Calculated properties

dehydrated a-SiO2 (1.4 free OH nm⁻², strained and exposed Si), Ge2H6 adsorbed, supercell area of 1.45 nm²
functional: transition-state theory on ωB97M-V//r2SCAN+rVV10
remark: not checked against measurements; one patch of a glass that a learned potential made; the slab has a lower form
Arrhenius activation energy of molecular desorption (250 °C): 0.48 eV
log10 of the rate constant of molecular desorption in s⁻¹ (150 °C): 10.2
log10 of the rate constant of molecular desorption in s⁻¹ (250 °C): 11.3
log10 of the rate constant of molecular desorption in s⁻¹ (350 °C): 12.1
log10 of the rate constant of molecular desorption in s⁻¹ (450 °C): 12.6

gas-phase elimination of an atomic bromine anion from HfOBr2⁻ to leave HfOBr
functional: ωB97M-V//ωB97X-D3(BJ)
remark: not checked against measurements
dissociation energy at 0 K: 3.25 eV

CHCCHC adsorbed on Ru(0001) precovered with 3.9 O per nm², 1.02 nm² cell
functional: r2SCAN+rVV10//rev-vdW-DF2
remark: the same calculation in rev-vdW-DF2 missed its lab check on clean surfaces
formation energy (against CH4(g) and H2(g)): 5.02 eV
change in adsorption energy from the clean surface (positive if weaker): 0.93 eV

Y-doped wurtzite Al0.75Sc0.25N with Y on 8.33% of cation sites, (0001) thin film under +3% biaxial strain, one quasirandom Al32Sc12Y4N48 supercell, monodomain state
functional: r²SCAN
remark: not checked against measurements
elastic constant C11: 265 GPa
elastic constant C12: 121 GPa
elastic constant C13: 121 GPa
elastic constant C33: 171 GPa
elastic constant C44: 115 GPa

reduced-density amorphous InGaZnO4 (ρ = 5.24 g cm⁻³), In atom (bonded to 5 O at 2.07 to 2.18 Å), pristine, quenched model 6
functional: r2SCAN with semicore states
remark: such values missed their lab check, which had only other elements; a learned potential made the glass
quadrupole coupling C_Q of ¹¹⁵In: 303 MHz

N on Se's site in free-standing monolayer GaSe
functional: HSE
most stable charge with Fermi level in mid gap: -1 e
highest stable charge: 0.00 e
lowest stable charge: -1 e

bare W(110) surface, reaction [C8H20NSi]* + HfCl4 → Cl* + [C8H20NSi]HfCl3* at a full inhibitor layer of butyl(dimethylamino)dimethylsilane (bound by SiMe2(nBu)(NMe2) → SiC8H20N* + ½ H2; 2.0 per nm²), less one molecule per cell,, supercell area of 1.48 nm²
functional: r2SCAN+rVV10
remark: not checked against measurements
reaction energy (from the separated reactants to the adsorbed products): 0.04 eV

Y-doped wurtzite Al0.83Sc0.17N with Y on 4.17% of cation sites, zero external stress, single Al38Sc8Y2N48 SQS cell, concerted ferroelectric switching via layered hexagonal geometry
functional: GGA-PBEsol
remark: not checked against measurements
switching barrier: 122.1 meV per formula unit
energy of the reversed state relative to the start, with the dopants left in place: 0.8 meV per formula unit